LiLaHfTiO₆ (F4̄3m)
functional: DFT-PBEsol
lowest zone-center optical phonon frequency (negative if imaginary): -226.7 cm^-1
average electronic part of the relative permittivity: 5.574
n_avg (long-wavelength limit, mean over directions): 2.361
double refraction (ne − no): 0.000

YScSi₂O₇ (C2)
functional: DFT-PBEsol
V/N: 12.1 Å³/atom